DFT results

## O4SiZn2-V, (100) biaxial strain, ε = -1.2%
GGA-PBEsol results
electron effective mass m*: 0.31 m₀

## Na2SrSnSe4 [I-42m]
r²SCAN results
electron effective mass m*: 0.28 m₀

## CH8N4O4Te [P-1], (100) biaxial strain, ε = -1%
HSE06+D3(BJ) results
electron effective mass m*: 0.93 m₀

## HfS6Zr2 [C2/m]
rev-vdW-DF2 results
remark: doubtful
electron effective mass m*: 0.60 m₀

## CaSn2Te3 [P-3m1], -1% biaxial strain in the (0001) plane
HSE06 results
electron effective mass m*: 0.18 m₀

## vacancy-ordered double perovskite Br6Cs2Te, uniaxial [001] strain of +1.5%, laterally clamped
GGA-PBEsol results
electron effective mass m*: 0.40 m₀

## Ga5N2P2As [Imm2]
rSCAN results
electron effective mass m*: 0.11 m₀

## MgSe5Te2Zn6 [R3m], biaxially strained by +1.6% in the (0001) plane, cell otherwise fixed
r²SCAN results
electron effective mass m*: 0.12 m₀

## CdMgO6Zn4 [P3]
r²SCAN results
electron effective mass m*: 0.21 m₀

## Al2SSe2 [Immm]
r²SCAN results
electron effective mass m*: 1.04 m₀

## β-cristobalite O2Si [I-42d], under +2.25% shear between [100] and [001]
GLLB-SC results
electron effective mass m*: 0.60 m₀
experimental value: O2Si (amorphous): electron mass 0.5 m_e (film, tunnelling effective mass, thermally grown thin oxide, Fowler-Nordheim tunnelling)

## C2H4N2S2 [P21/c]
HSE06+D3 results
electron effective mass m*: 1.21 m₀

## C6Cl4O2 [P21/c], under 4.5 GPa pressure
vdW-DF-C09 results
electron effective mass m*: 1.66 m₀

## C4H3FeO4P [Cc]
rVV10 results
remark: doubtful
electron effective mass m*: 3.20 m₀

## cyclohexasulfur (S)
r²SCAN results
electron effective mass m*: 1.32 m₀

## Pb5CdS3Te3 [P3m1]
GGA-PBEsol results
remark: doubtful: the gap is so narrow that the bands may be inverted
electron effective mass m*: 0.18 m₀

## SrIn2O4 [Ama2], -0.75% biaxial strain in the (001) plane
r²SCAN results
electron effective mass m*: 0.33 m₀

## Ag2O3Si [P212121], +0.8% [010] uniaxial strain
GGA-PBEsol results
electron effective mass m*: 0.57 m₀

## HgPb2S5Sn2 [Cm]
r²SCAN results
electron effective mass m*: 0.31 m₀

## HKNaP [P3m1]
AM05 results
electron effective mass m*: 0.27 m₀

## CH7N7O4 [Pc], (001) biaxial strain, ε = -2%
rVV10 results
remark: doubtful
electron effective mass m*: 5.31 m₀

## GeMg3O4 [R-3m]
vdW-DF-C09 results
electron effective mass m*: 1.02 m₀

## TeAsI [P21/m], +2.4% biaxial strain in the (100) plane
GLLB-SC results
electron effective mass m*: 0.28 m₀

## C4H2N4S4 [C2/c], under 6 GPa pressure
r2SCAN+D3(BJ)-ATM results
electron effective mass m*: 2.24 m₀

## MgPb2SnTe4 [P2/m]
HSE06 results
remark: doubtful
electron effective mass m*: 0.22 m₀

## Hg2PbS3 [Cc]
GGA-PBEsol results
electron effective mass m*: 0.30 m₀

## Pb5ZnSe6 [C2/m]
GGA-PBEsol results
remark: doubtful
electron effective mass m*: 0.15 m₀

## CaCl2HgO2Pb [Cm]
AM05 results
electron effective mass m*: 0.65 m₀

## AsGa3In3P5 [P3m1]
r²SCAN results
electron effective mass m*: 0.08 m₀

## CsCuF6 [R-3]
r2SCAN+SOC results
remark: doubtful: the cell may not be fully relaxed
electron effective mass m*: 4.00 m₀

## Ruddlesden–Popper O7Sr3Ti2, (110) biaxial strain, ε = -4.5%
r²SCAN results
electron effective mass m*: 0.62 m₀

## Cu2ZnSiS2Se2 [Fmm2], at 8 GPa
r²SCAN results
electron effective mass m*: 0.22 m₀